When ordered K1.5Na0.5Ga3 (I4mm) is calculated with LDA (remark: doubtful: the cell and its end members may not have kept one structure), the enthalpy of mixing ΔH_mix from the I4/mmm end members K2Ga3 and Na2Ga3 is 5.294 meV per atom.
When ordered K0.5Na1.5Ga3 (I4mm) is calculated with LDA (remark: doubtful: the cell and its end members may not have kept one structure), the enthalpy of mixing ΔH_mix from the I4/mmm end members K2Ga3 and Na2Ga3 is 7.692 meV per atom.